compound & space group & case & functional & result \\
\hline
Cu₂GaAl₂ & P3̄m1 & spin-orbit: if heavy & r2SCAN & r2SCAN square-wire resistivity ρ (w = 8 nm, T = 300 K, any SOC correction included) 20.5 μΩ·cm \\
CrMoSe₂S₂ & Pmc2₁ & - & HSE06 & calculated band gap 0.8 eV \\
PbCu₂WO₆ & Cmcm & - & r²SCAN+U & bulk elastic modulus 82 GPa \\
hexagonal GaTe & P63/mmc & carriers: electrons & a model fitted to full electron-phonon transport (PBEsol, on bands fitted to HSE06's, with spin-orbit coupling) & maximum n-type power factor (direction-averaged, from a model fitted to full matrix elements) 16 μW/(cm K²) \\